{"formula": "YSc2Au", "sg": "Immm", "xc": "r2SCAN", "plasma frequency [eV]": 3.47, "rms Fermi velocity [×10⁵ m/s]": 3.71, "resistivity times mean free path [×10⁻¹⁶ Ω m²]": 16.5, "lowest plasma frequency [eV]": 2.93, "highest plasma frequency [eV]": 4.12, "resistivity times mean free path along best axis [×10⁻¹⁶ Ω m²]": 13.9}